Calculated properties

1. a-NiCoSi (atomic ratio Ni:Co:Si = 50:18:32): DFT-r2SCAN (remark: a learned potential made the glass; some cells are partly ordered) density 7.41 g/cm^3